## Ga3 Ge1 In4 Zn4 [P1]
HSE06 results
calculated band gap: 0.00 eV